PET-OMat-S (machine-learned potential) run on LaIn2BiTe4 [P2/m], substitutional cadmium on the bismuth site, on 1 of 4 sublattice sites finished: substitutional energy = -0.07 eV
GGA-PBEsol run on YScPd [P31m], substitutional tantalum on the scandium site, on 1 of 9 sublattice sites finished: substitutional energy = 1.29 eV
PET-OMat-S (machine-learned potential) run on Nb5Si3 [P63/mcm], substitutional tungsten on the silicon site, on 1 of 12 sublattice sites finished: substitutional energy = 2.72 eV
r2SCAN meta-GGA run on Ti10Sn7 [P-31m], substitutional zirconium on the titanium site (14-fold site), on 1 of 20 sublattice sites finished: substitutional energy = -0.14 eV
r2SCAN+SOC run on w-BN, substitutional arsenic on the boron site, on 1 of 36 sublattice sites finished: substitutional energy = 12.61 eV
r2SCAN meta-GGA run on La3Rh9B2Sb [P-3m1], Cl substituting for B, 1 in 4 finished: substitutional energy = 1.84 eV
GGA-PBEsol run on stannite Cu2ZnGeSe4, substitutional antimony on the selenium site, on 1 of 16 sublattice sites (remark: doubtful) finished: substitutional energy = 1.24 eV
GGA-PBEsol run on BaSrPtO3 [C2/m], substitutional selenium on the oxygen site (site 2 of 3), on 1 of 18 sublattice sites finished: substitutional energy = 2.73 eV
r2SCAN+rVV10 run on ZnGaNO [Pca21], substitutional arsenic on the nitrogen site, on 1 of 8 sublattice sites finished: substitutional energy = 2.50 eV
r2SCAN+D3(BJ)-ATM run on ScHfZr6 [Amm2], substitutional niobium on the hafnium site, on 1 of 4 sublattice sites finished: substitutional energy = 0.58 eV
r2SCAN meta-GGA run on Mg2Cd2S3Se [P3m1], Cl substituting for S (site 2 of 3), 1 in 12 finished: substitutional energy = 1.41 eV
MACE-MPA-0 (machine-learned potential) run on TaMoSSe3 [P3m1], substitutional phosphorus on the sulfur site (next to 3 Mo), on 1 of 6 sublattice sites (remark: doubtful: it includes the strain energy of another functional's geometry) finished: substitutional energy = 1.38 eV
vdW-DF run on La6Sn2NO [Fm-3m], substitutional gallium on the tin site, on 1 of 8 sublattice sites (remark: doubtful: it includes the strain energy of another functional's geometry) finished: substitutional energy = 0.67 eV
DFT-LDA run on Ga2Al4N5As [Cm], substitutional oxygen on the nitrogen site (site 2 of 5), on 1 of 10 sublattice sites (remark: doubtful: it includes the strain energy of another functional's geometry) finished: substitutional energy = -2.15 eV
r2SCAN+SOC run on Ti3Se5 [P-1], P substituting for Se (site 3 of 5), 1 in 20 (remark: doubtful: it includes the strain energy of another functional's geometry) finished: substitutional energy = 0.93 eV
r2SCAN meta-GGA run on Mg2ScZrAu2Ag2 [P-4m2], Hf substituting for Zr, 1 in 4 finished: substitutional energy = 0.18 eV
HSE06 hybrid DFT run on In4AlPAs4 [I-4m2], Si substituting for As (next to 2 Al and 2 In), 1 in 12 (remark: doubtful: it includes the strain energy of another functional's geometry) finished: substitutional energy = 2.28 eV
r2SCAN+rVV10 run on 6R-TaS2, substitutional tin on the tantalum site (site 2 of 2), on 1 of 8 sublattice sites finished: substitutional energy = 4.22 eV
WC run on La2CoCuC [P4/mmm], substitutional silver on the copper site, on 1 of 6 sublattice sites (remark: doubtful: it includes the strain energy of another functional's geometry) finished: substitutional energy = -0.52 eV
DFT-LDA run on In2Ga5P6As [P1], Pb substituting for In (next to 2 As and 2 P), 1 in 4 (remark: doubtful: it includes the strain energy of another functional's geometry) finished: substitutional energy = 1.54 eV
r2SCAN+SOC run on Nb2GaC MAX phase [P63/mmc], Au substituting for Nb, 1 in 16 finished: substitutional energy = 3.28 eV
r2SCAN meta-GGA run on Sr4PBiO [I4mm], substitutional tin on the bismuth site, on 1 of 5 sublattice sites (remark: doubtful) finished: substitutional energy = 1.67 eV
r2SCAN meta-GGA run on Cu3Sn [P63/mmc], Y substituting for Sn, 1 in 6 (remark: doubtful) finished: substitutional energy = -0.29 eV
r2SCAN meta-GGA run on cinnabar-type HgSe [P3221], substitutional boron on the mercury site, on 1 of 12 sublattice sites finished: substitutional energy = 1.90 eV